DFT results

- amorphous In-Zn-O with In:Zn = 1:1, Zn atom (bonded to 4 O; 3.76 Å from the defect) at an O vacancy holding one H (charge -1; as H on metal; the missing O was bonded to 3 In and 1 Zn; nearest metals In at 1.7 Å, In at 2.3 Å, In at 2.5 Å, In at 2.5 Å and Zn at 3.5 Å): r²SCAN (remark: such values missed their lab check; a learned potential made the glass; it may ionize in a larger cell; metals trap two of the electrons, and in HSE06 such forms are almost never as stable as charge +1) quadrupole coupling C_Q of ⁶⁷Zn 25.6 MHz, field-gradient asymmetry η 0.51
- amorphous In-Ga-Zn oxide (In:Ga:Zn = 10:1:1), Zn atom (bonded to 5 O; 3.64 Å from the defect) at interstitial H (charge +1; as a hydroxyl; nearest metals Zn at 2.2 Å, In at 2.5 Å, In at 2.6 Å, In at 2.7 Å and In at 2.9 Å): r²SCAN (remark: such values missed their lab check; a learned potential made the glass) quadrupole coupling C_Q of ⁶⁷Zn 19.8 MHz, field-gradient asymmetry η 0.71
- amorphous In-Ga-Zn-O (In:Ga:Zn = 1:1:2), Zn atom (bonded to 4 O at 1.95 to 1.99 Å), non-defective cell, melt-quench realization 2: HSE06 on r2SCAN geometries (remark: such values missed their lab check; a learned potential made the glass) quadrupole coupling C_Q of ⁶⁷Zn -14.0 MHz
- InGaZnO4 (amorphous, low density, 5.53 g/cm³), Zn atom (bonded to 4 O; 3.78 Å from the defect) at an O vacancy holding one H (charge -1; as H on metal; the missing O was bonded to 1 In and 2 Ga; nearest metals Ga at 1.6 Å, In at 2.1 Å, Ga at 2.5 Å, Zn at 3.4 Å and In at 3.5 Å): HSE06 on r2SCAN geometries (remark: such values missed their lab check; a learned potential made the glass; metals trap two of the electrons, and in HSE06 such forms are almost never as stable as charge +1; includes a lasting rearrangement of the glass) quadrupole coupling C_Q of ⁶⁷Zn 18.4 MHz
- amorphous In-Zn-O with In:Zn = 1:5, Zn atom (bonded to 3 O and 1 H; to 4 O without the defect; 1.67 Å from the defect) at interstitial H (charge -1; as H on metal; nearest metals Zn at 1.7 Å, Zn at 1.7 Å, In at 2.7 Å, In at 3.0 Å and Zn at 3.0 Å): r²SCAN (remark: such values missed their lab check; a learned potential made the glass; usually not the lowest form at this charge) quadrupole coupling C_Q of ⁶⁷Zn 13.8 MHz, field-gradient asymmetry η 0.78
- amorphous In-Ga-Zn-O (In:Ga:Zn = 1:3:6), Zn atom (bonded to 4 O; 3.72 Å from the defect) at interstitial H (charge -1; as a hydroxyl; nearest metals Zn at 2.4 Å, Zn at 2.4 Å, Zn at 2.6 Å, Ga at 2.7 Å and Ga at 2.8 Å): LAK on r2SCAN geometries (remark: such values missed their lab check; a learned potential made the glass; metals trap two of the electrons, and in HSE06 such forms are almost never as stable as charge +1; includes a lasting rearrangement of the glass) quadrupole coupling C_Q of ⁶⁷Zn 33.3 MHz
- amorphous In-Ga-Zn-O (In:Ga:Zn = 3:1:1), Zn atom (bonded to 4 O at 1.92 to 2.00 Å), non-defective cell, melt-quench realization 1: HSE06 on r2SCAN geometries (remark: such values missed their lab check; a learned potential made the glass; the sign means little, as η is near 1) quadrupole coupling C_Q of ⁶⁷Zn 10.1 MHz
- amorphous Ga-Zn oxide (Ga:Zn = 1:5), Zn atom (bonded to 4 O; 3.63 Å from the defect) at an O vacancy holding two H (charge 0; as two H on metals; the missing O was bonded to 2 Ga and 1 Zn; nearest metals Ga at 1.7 Å, Zn at 1.9 Å, Ga at 2.9 Å, Zn at 3.4 Å and Zn at 3.6 Å): r²SCAN (remark: such values missed their lab check; a learned potential made the glass; includes a lasting rearrangement of the glass) quadrupole coupling C_Q of ⁶⁷Zn 35.5 MHz, field-gradient asymmetry η 0.15
- amorphous In-Zn-O with In:Zn = 1:3, Zn atom (bonded to 4 O at 1.88 to 2.12 Å), non-defective cell, melt-quench realization 3: r²SCAN (remark: such values missed their lab check; a learned potential made the glass) quadrupole coupling C_Q of ⁶⁷Zn 35.1 MHz, field-gradient asymmetry η 0.69
- amorphous In-Ga-Zn-O (In:Ga:Zn = 1:1:4), Zn atom (bonded to 4 O; 2.73 Å from the defect) at interstitial H (charge +1; as a hydroxyl; nearest metals Zn at 2.5 Å, Zn at 2.5 Å, In at 2.6 Å, Zn at 2.7 Å and In at 2.7 Å): LAK on r2SCAN geometries (remark: such values missed their lab check; a learned potential made the glass; includes a lasting rearrangement of the glass) quadrupole coupling C_Q of ⁶⁷Zn -8.3 MHz
- amorphous In-Ga-Zn-O (In:Ga:Zn = 2:2:1), Zn atom (bonded to 4 O at 1.85 to 2.13 Å), non-defective cell, melt-quench realization 6: r2SCAN with semicore states (remark: such values missed their lab check; a learned potential made the glass) quadrupole coupling C_Q of ⁶⁷Zn -32.0 MHz
- amorphous In-Ga-Zn-O (In:Ga:Zn = 1:3:2), Zn atom (bonded to 4 O at 1.91 to 2.03 Å), non-defective cell, melt-quench realization 7: r²SCAN (remark: such values missed their lab check; a learned potential made the glass) quadrupole coupling C_Q of ⁶⁷Zn -15.4 MHz, field-gradient asymmetry η 0.79